DFT results

formula & symmetry & system & functional & remark & result \\
\hline
the reaction Ru(cymene)(chd)* + O* → Ru(chd)* + cyclo[C(CH(CH3)2)CHCHC(CH3)(O)CHCH]* on Ru(10-15) & - & chd: 1,3-cyclohexadiene, cymene: p-cymene & harmonic transition-state theory on rev-vdW-DF2 & this method missed its lab check on barriers; the barrier may be far too high, as the path may not begin at the reactant's lowest pose & log10 of the forward rate constant in s⁻¹ (200 °C, per site at unit coverages) -17.6; log10 of the forward rate constant in s⁻¹ (300 °C, per site at unit coverages) -12.3; log10 of the forward rate constant in s⁻¹ (400 °C, per site at unit coverages) -8.6; log10 of the backward rate constant in s⁻¹ (300 °C, per site at unit coverages) -5.1 \\
gas-phase dissociation BMe(AsH3) → BMe + AsH3 & - & - & B2GP-PLYP-D3(BJ)//ωB97X-D3(BJ) & not checked against measurements; a ground state's spin is unsure & bond dissociation energy at 0 K 0.07 eV \\
solid Os3(CO)12 & - & molecular crystal, space group P21/c, 4 formula units per primitive cell & rev-vdW-DF2 & - & mean Os-C bond length 1.937 Å; mean Os-Os bond length 2.916 Å; shortest intermolecular O-C contact 3.13 Å; shortest intermolecular O-O contact 2.93 Å; shortest intermolecular C-C contact 3.56 Å; shortest intermolecular Os-O contact 4.05 Å \\
MgAl$_{2}$O$_{4}$ spinel & Fd-3m, No. 227 & substitutional Na on the Al site & HSE & - & zero phonon line (electron capture at charge -1) 5.55 eV; relaxation energy (electron capture at charge -1) 1.25 eV; mean phonon energy (electron capture at charge -1) 74 meV; lower bound on the Huang Rhys factor (electron capture at charge -1) 16.8; classical barrier to nonradiative capture (electron capture at charge -1) 3.70 eV; emission peak if radiative (electron capture at charge -1) 4.30 eV \\
clean InN(0001)-(2×2) surface with In adatoms & - & reaction H2(g) → H* + H* (dissociative adsorption; H goes to the In adatom and H to the In rest atom) at an adatom and the nearest rest atom (bare In and bare In), surface cell area 1.30 nm² & transition-state theory on rev-vdW-DF2//r2SCAN+rVV10 & r2SCAN+rVV10 missed its lab check on barriers; its electronic state is in doubt; the path was followed in a higher electronic state & log10 of the rate of crossing the barrier in s⁻¹ (from the gas at 1 Torr, per free site, 400 °C) 0.1; log10 of the rate of crossing the barrier in s⁻¹ (from the gas at 1 Torr, per free site, 550 °C) 0.7; log10 of the rate of crossing the barrier in s⁻¹ (from the gas at 1 Torr, per free site, 700 °C) 1.2 \\
gas-phase DEA reaction CCl$_{4}$ + e⁻ → CCl$_{3}$ + Cl⁻ & - & - & B2GP-PLYP-D3(BJ)//ωB97X-D3(BJ) & not checked against measurements & thermochemical threshold energy at 0 K -0.71 eV \\
reaction RhCp(CO)2* → Rh(CO)2* + (Cp)* on Rh(111) & - & - & RPBE//rev-vdW-DF2 & it probably has a faster way to split; DFT didn't follow the whole path & activation barrier from the adsorbed reactant 0.63 eV; energy of the transition state relative to the gas-phase reactant -0.79 eV \\
dissociative (e,2e) reaction of gas-phase IrO$_{2}$F leading to neutral IrOF and the O⁺ ion & - & - & PBE0-D3(BJ)//ωB97X-D3(BJ) & not checked against measurements & thermochemical threshold energy at 0 K 18.11 eV \\
Si-H bond oxidation by HOCl in aqueous solution (Si cluster model SiH(SiH$_{3}$)$_{2}$-H) & - & 3 extra explicit waters, c(etchant) = 1 mol/L, oxidation in one step & ωB97M-V/C-PCM//B3LYP-D4 & this method missed its lab check; B3LYP-D4 and ωB97M-V disagree, so the saddle may be misplaced & Gibbs energy barrier at 25 °C (largest rise from the reactants or any minimum reached first) 152.6 kJ/mol; log10 of the Eyring rate per bond in s⁻¹ (25 °C, 1 mol/L of etchant) -13.9 \\
zincblende AlP & - & substitutional Sn on the Al site & r²SCAN & - & Bader charge of the Sn atom (defect charge +1) 1.07 e \\
B2H6 adsorbed on fluorinated α-Al2O3(0001), with 15.3 bridging F per nm² & - & coverage 0.73 per nm², intact & ωB97M-V//r2SCAN+rVV10 & not checked against measurements & adsorption energy (negative if bound) -0.23 eV \\
reactant complex of the gas-phase oxidative addition Rh(EtCp) + HCl → RhH(EtCp)Cl & - & 2S+1 = 3 & ωB97M-V//ωB97X-D3(BJ) & not checked against measurements & enthalpy at 298 K relative to the separated reactants -46.7 kJ/mol \\